Computed values

Calculations on Rb3FeS3 [P2_1/c, no. 14] with r2SCAN+rVV10 yield a cV(298 K) of 0.404 J g⁻¹ K⁻¹.
With r2SCAN, we obtain for Ag3SbS4 [Pmn2_1, no. 31] a longitudinal e_max of 0.49 C/m², a highest longitudinal piezoelectric charge constant d of 13.5 pC/N, a max. shear d coefficient of 23.1 pC/N, an absolute value of the hydrostatic piezoelectric modulus dh of 0.9 pC/N, a highest longitudinal piezoelectric coefficient g of 130 mV m/N and a max. thickness-mode k² of 3.0 %.
Calculations on Pd3Te2 [Cmcm, no. 63] with PBEsol + spin-orbit coupling yield a Tc using a Morel–Anderson pseudopotential μ* of 0.10 of 3.6 K and a Tc using a Morel–Anderson pseudopotential μ* of 0.16 of 1.9 K.
With r2SCAN+rVV10, we obtain for ordered WTe1.5Se0.5 [Pm, no. 6] (for T = 300 K) a 50% thermal conductivity accumulation frequency of 43 cm^-1 and a 90% thermal conductivity accumulation frequency of 89 cm^-1.
With HSE06 + spin-orbit coupling, we obtain for AgInGa4Te8 [C2, no. 5] a ratio of electrical conductivity to relaxation time along the highest-conductivity axis at 600 K without doping of 0.0022 ×10¹⁸ per Ω m s, a ratio of electrical conductivity to relaxation time along the highest-conductivity axis at 900 K without doping of 0.053 ×10¹⁸ per Ω m s, an undoped electrical conductivity normalised by relaxation time τ (second principal axis, 600 K) of 0.0020 ×10¹⁸ per Ω m s, an undoped electrical conductivity normalised by relaxation time τ (second principal axis, 900 K) of 0.049 ×10¹⁸ per Ω m s, an electrical conductivity divided by relaxation time (undoped, third-best conducting axis, 600 K) of 0.0017 ×10¹⁸ per Ω m s and an electrical conductivity divided by relaxation time (undoped, third-best conducting axis, 900 K) of 0.041 ×10¹⁸ per Ω m s.
With r2SCAN, we obtain for samarium oxysulfide (Sm2O2S) [P-3m1, no. 164] a first-neighbor distance r(Sm–O) of 2.33 Å and a first-neighbor distance r(Sm–S) of 2.94 Å.
Calculations on Sb3O4Cl [P2/c] with r2SCAN yield a vibrational Helmholtz energy A_vib at 50 K of 50 meV per atom, a vibrational Helmholtz energy A_vib at 100 K of 46 meV per atom, a vibrational Helmholtz energy A_vib at 200 K of 30 meV per atom, a vibrational Helmholtz energy A_vib at 298 K of 5 meV per atom, a vibrational Helmholtz energy A_vib at 600 K of -110 meV per atom and a vibrational Helmholtz energy A_vib at 1000 K of -319 meV per atom.
With r2SCAN, we obtain for Mg3Ta6O11 [P-3m1, no. 164] (for T = 600 K) a single-grain lattice thermal conductivity κl (a axis, 100 nm grain) of 5.0 W/(m·K), a b-axis κph within one 100 nm crystallite of 5.0 W/(m·K) and a grain-interior phonon thermal conductivity parallel to c at 100 nm grain size of 2.9 W/(m·K).
Calculations on holes in Ag3SbSe2S2 [C2] with HSE06 + spin-orbit coupling yield a highest power factor normalised by the relaxation time at 300 K with a Seebeck coefficient of magnitude no less than 100 microvolts per K of 5.6 ×10¹⁰ W/(m K² s).
Calculations on Pd2OF3 [Pm] with PBEsol+U (remark: signs depend on the cell's orientation) yield a d11 coefficient of -1.9 pC/N, a d12 coefficient of 0.2 pC/N, a d13 coefficient of 3.2 pC/N, a d15 coefficient of -0.6 pC/N, a d24 coefficient of 0.7 pC/N and a d26 coefficient of -4.0 pC/N.
With r2SCAN+rVV10, we obtain for zinc-blende GaSb [F-43m] a Ga root mean square displacement (1D RMSD) at 0 K of 0.045 Å and a Sb root mean square displacement (1D RMSD) at 0 K of 0.038 Å.
With r2SCAN, we obtain for AgVTeO6 [P-31c, no. 163] a formation energy of -1.4 eV/atom.
Calculations on free carriers (electrons) in Na2U2SiO8F2 [I4_1/amd, no. 141] with r2SCAN + spin-orbit coupling (remark: The electrons are so heavy that they may hop rather than move in bands, which the calculation assumes) yield a Seebeck coefficient at 600 K and a carrier concentration of 1e+18 cm⁻³ of -845 μV K⁻¹, a Seebeck coefficient at 600 K and a carrier concentration of 1e+19 cm⁻³ of -646 μV K⁻¹, a Seebeck coefficient at 600 K and a carrier concentration of 1e+20 cm⁻³ of -448 μV K⁻¹ and a Seebeck coefficient at 600 K and a carrier concentration of 1e+21 cm⁻³ of -246 μV K⁻¹.
With r2SCAN, we obtain for Mg4As2O [I4/mmm, no. 139] an average self-force constant of Mg of 95 N/m, an average self-force constant of As of 112 N/m and an average self-force constant of O of 153 N/m.
With r2SCAN, we obtain for ZnInGaSe2S2 [C2, no. 5] (remark: signs depend on the cell's orientation) a piezoelectric stress coefficient e34 of 0.11 C/m² and a piezoelectric stress coefficient e36 of -0.08 C/m².
With r2SCAN, we obtain for K4Mo2O6S2·3H2O [C2/c, no. 15] a K a-axis RMS displacement at 298 K of 0.164 Å, a u_rms(K) along b at 298 K of 0.171 Å, an rms displacement of K along c at 298 K of 0.169 Å, a Mo a-axis RMS displacement at 298 K of 0.136 Å, a u_rms(Mo) along b at 298 K of 0.131 Å and an rms displacement of Mo along c at 298 K of 0.139 Å.